First-principles data

| crystal | symmetry | system | theory | remark | result |
|---|---|---|---|---|---|
| an O vacancy in amorphous In-Ga-Zn oxide (In:Ga:Zn = 1:3:2) | - | - | HSE | a learned potential made the glass; not checked against measurements | standard deviation over sites of the lowest single-hop barrier (charge +2, the vacancy moves) 0.31 eV |
| gallium antimonide | F-43m | lattice Ga atom given an initial recoil energy, individual trajectory, 144-atom cell, T = 0 K, struck atom bound to 4 Sb atoms and given 14.3 eV of kinetic energy, directed about 3° from [111] and 3° from the direction of a bonding partner, Sb atom 2.6 Å forward along the recoil axis at a lateral offset of 0.1 Å | r²SCAN molecular dynamics | the pseudopotentials are a few % off in the closest collision | distance of the struck atom from its site (at 58.69 fs) 0.45 Å; distance of the struck atom from its site (at 86.17 fs) 0.36 Å; distance of the struck atom from its site (at 134.44 fs) 1.19 Å; distance of the struck atom from its site (at 193.45 fs) 2.18 Å; distance of the struck atom from its site (at 290.95 fs) 2.34 Å; distance of the struck atom from its site (at 434.54 fs) 0.14 Å |
| amorphous InGaZnO₄ surface carrying 6.9 × 10¹⁴ OH/cm² | - | band of the W-F stretch of F bonded to W (the higher in wavenumber of 2 such; one mode per cell) at the reacting site before the step O-H* + O-WF5* → (O)2WF4* + HF (earlier: WF6 binds at O-H and loses F as HF), lateral cell size 1.2 nm² | rev-vdW-DF2 | one small patch, and a learned potential made the glass | mean length of the stretching bonds 1.878 Å |
| clean monoclinic HfO₂(-111) surface | - | surface Hf atom (bonded to 6 O, and to Cl of the adsorbate; 1.3 Å below the adsorbate-free surface's top heavy atom; one of 3 alike) beside reacted SOCl2 (split into ClOS (on Hf and O) and Cl (on Hf)), coverage = 0.76/nm2 | HSE06 ΔSCF on r²SCAN+rVV10 geometries | its lab check passed, but had no case like this; other products may be lower; less sure for a transition metal in a compound | core-level Hf 4f7/2 binding-energy shift (relative to the substrate's own line) 0.12 eV |
| indium phosphide | - | nitrogen–phosphorus complex (N_{P}–P_{In}), charge 0, C3v symmetry, atom: the defect's N, with 3 In as neighbours | r²SCAN | further local modes may be missing | single-atom (Einstein) wavenumber (stiffest axis, with all other atoms held) 572 cm-1; single-atom (Einstein) wavenumber (middle axis, with all other atoms held) 572 cm-1; single-atom (Einstein) wavenumber (softest axis, with all other atoms held) 186 cm-1 |
| zirconium carbide | Fm-3m | under [100] uniaxial tensile stress | RPBE | the same calculation in r2SCAN missed its lab check; in r2SCAN an instability sets in before the peak | ideal tensile strength (first peak of the true stress) 27.7 GPa |
| an interstitial O2 molecule in amorphous In-Ga-Zn oxide (In:Ga:Zn = 2:1:2) | - | - | DD-PBE0 | a learned potential made the glass; not checked against measurements, and a related check on crystals missed | standard deviation over sites beside voids of the effective correlation energy U 0.42 eV |
| rutile tin dioxide | - | gallium–antimony complex (Ga_{Sn}–Sb_{Sn}), global-minimum configuration found for each charge state | HSE | the pair may not be bound; the supercell may bias an open shell's anisotropy; not checked against measurements | change in formation energy at a hydrostatic volume change of +1.5% (charge +2, Fermi level at the valence band top) 72 meV; change in formation energy at +2% biaxial strain in the (001) plane (charge +2, Fermi level at the valence band top) 39 meV; change in formation energy at -1% strain under uniaxial stress along [100] (charge +2, Fermi level at the valence band top) -15 meV; change in formation energy at +1% strain under uniaxial stress along [100] (charge +2, Fermi level at the valence band top) 3 meV |
| an extra Sb atom in amorphous SiBCN with 8% H | - | charge +4, Fermi level at mid-gap, mean over cells' lowest sites | PBEsol on r²SCAN geometries | not checked against measurements; the glass is a bond-switching model; the guest binds to a flaw of the glass in some cells; the glass settled further in some cells; this method may prefer other sites | solution energy (against bulk Sb) 5.26 eV; solution energy (against a free Sb atom) 2.16 eV |
| O-precovered Ru(0001) (5.9 O per nm²) with adsorbed CH₃OH | - | simulation cell of 1.02 nm² in the surface plane | rev-vdW-DF2 | this method missed its lab check on clean surfaces | adsorption energy (negative if bound) -1.03 eV; change in adsorption energy from the clean surface (positive if weaker) -0.27 eV |
| the reaction IrCl3* → IrCl2* + Cl* on Ir(111) precovered with 21.3 B per nm² | - | 1.03 nm² cell | rev-vdW-DF2 | the barrier may be too high, as the path starts above the reactants' lowest state; the saddle has no imaginary mode on a rigid slab; the surface itself rearranges; the search may have missed a lower arrangement of the layer | Ir-Cl distance in the transition state (breaking bond) 2.89 Å; net Bader charge on the adsorbate in the transition state -1.45 e; zero-point correction to the forward barrier 0.00 eV |
| gaseous ZrCl3(OAc) | - | name: (acetato)trichlorozirconium | G0W0@ωB97X-D3(BJ)//ωB97X-D3(BJ) | not checked against measurements | binding energy of occupied level 19 (counted from the highest, with levels of like energy grouped) 31.4 eV; binding energy of occupied level 20 (counted from the highest, with levels of like energy grouped) 34.4 eV; binding energy of occupied level 21 (counted from the highest, with levels of like energy grouped) 38.9 eV |
| iodine-passivated Si(100)-2×1 surface with one iodine atom on each dimer atom | - | etch step (*Si)2(*SiI)SiI + NH3(g) → (*Si)2(*SiI)Si(NH2) + HI(g) (NH3 replacing I), periodic slab with a lateral area of 1.18 nm² | transition-state theory on HSE06-D3(BJ)//r²SCAN+rVV10 with a ωB97M-V cluster correction | r2SCAN+rVV10 missed its lab check on barriers; a higher saddle may lie on the way; includes the strain of a crowded layer | log10 of the rate of crossing the barrier in s⁻¹ (from the gas at 1 Torr, per free site, 25 °C) -9.6; log10 of the rate of crossing the barrier in s⁻¹ (from the gas at 1 Torr, per free site, 250 °C) -4.8; log10 of the rate of crossing the barrier in s⁻¹ (from the gas at 1 Torr, per free site, 600 °C) -2.1; log10 of the rate constant of crossing the barrier in s⁻¹ (from the adsorbed state, 25 °C) -3.2 |
| aqueous H₂O₂ with NH₃ oxidizing the Ge-Ge bond of the germanium model cluster GeH₂(OH)-GeH₃ | - | 3 more explicit waters, c(etchant) = 1 mol/L, etchant preassembled, oxidation in one step | ωB97M-V/C-PCM//B3LYP-D4 | this method missed its lab check | Gibbs energy of the reactant complex relative to the separated reactants (25 °C) 29.8 kJ/mol; Gibbs energy of the transition state relative to the separated reactants (2 Ge-O bonds form, Ge-Ge breaks, O-O breaks and H transfer, 25 °C) 109.0 kJ/mol; Gibbs energy of the product complex relative to the separated reactants (25 °C) -345.8 kJ/mol |
| gaseous MgH(iPr) | - | name: hydrido(isopropyl)magnesium | G0W0@ωB97X-D3(BJ)//ωB97X-D3(BJ) | not checked against measurements | binding energy of occupied level 2 (counted from the highest, with levels of like energy grouped) 10.6 eV; binding energy of occupied level 3 (counted from the highest, with levels of like energy grouped) 11.8 eV; binding energy of occupied level 4 (counted from the highest, with levels of like energy grouped) 11.8 eV; binding energy of occupied level 5 (counted from the highest, with levels of like energy grouped) 13.4 eV; binding energy of occupied level 6 (counted from the highest, with levels of like energy grouped) 13.8 eV; binding energy of occupied level 7 (counted from the highest, with levels of like energy grouped) 14.7 eV |
| non-crystalline In-Zn oxide of metal composition In:Zn = 2:1 | - | O atom (bonded to 4 In; 2.70 Å from the defect) at an O vacancy holding one H (charge +1; as H on metal; the missing O was bonded to 3 In; nearest metals In at 2.0 Å, In at 2.3 Å, In at 3.4 Å, In at 3.6 Å and In at 3.8 Å) | r²SCAN | such values missed their lab check; a learned potential made the glass | quadrupole coupling C_Q of ¹⁷O 1.17 MHz; field-gradient asymmetry η 0.29 |